{"formula": "OH on Rh(111)", "xc": "rev-vdW-DF2", "shortest adsorbate-to-substrate O–Rh bond distance [Å]": 2.14, "O-H bond length of the adsorbed species [Å]": 0.97}